{"formula": "Nb2Ta6NaGe8Sb8", "sg": "P4/nmm, No. 129", "xc": "r2SCAN+rVV10", "weighted surface energy of the Wulff shape [J/m²]": 0.56, "Wulff area fraction of the main facet family [%]": 76, "ECS flatness": 6.19, "particle elongation (Gibbs–Wulff construction)": 1, "Wulff crystal sphericity": 0.56, "nanoparticle formation energy (size 5 nm) [eV/atom]": -0.127}
{"formula": "CO2TeF6 (1-14) surface", "sg": "P-1, No. 2", "xc": "r2SCAN+rVV10", "surface energy γ [J/m²]": 0.1}
{"formula": "Mn3Zn2O8", "sg": "R-3m, No. 166", "xc": "r2SCAN+U", "formation energy per atom [eV/atom]": -1.8}
{"formula": "Pt2B (10-11) surface", "sg": "P6_3/mmc, No. 194", "xc": "DFT-r2SCAN", "work function φ [eV]": 5.3}
{"formula": "Hf2BBi2", "sg": "R-3m, No. 166", "xc": "DFT-r2SCAN", "formation energy per atom [eV/atom]": -0.5}
{"formula": "SnCu2Te3 (100) surface", "sg": "Imm2, No. 44", "xc": "r2SCAN+rVV10", "surface energy γ [J/m²]": 0.5}
{"formula": "La3LiSiS7 (10-10) surface", "sg": "P6_3, No. 173", "case": "another termination", "xc": "DFT-r2SCAN", "surface energy γ [J/m²]": 0.7}
{"formula": "Ni4YAs2 (211) surface", "sg": "P4_2/mnm, No. 136", "case": "without spin polarization", "xc": "DFT-r2SCAN", "work function φ [eV]": 4.2}